Formula	Case	Functional	Imaginary frequency ν‡ (absolute value) [cm⁻¹]	r_Pt–Si (extra reactant–reactant bond) [angstrom]	Mayer bond index of the additional Pt–Si bond joining the two reactants	r_Pt–H (extra reactant–reactant bond) [angstrom]	Mayer bond index of the additional Pt–H bond joining the two reactants	net charge of the first reactant fragment from Hirshfeld population analysis [e]
transition state of the gas-phase ligand exchange Pt(MeCp)(CH3)3 + SiH2I2 → Pt(MeCp)(CH3)2I + SiH2ICH3	reaction path with spin multiplicity 1	ωB97X-D3(BJ)	135	2.48	0.29	1.82	0.30	0.16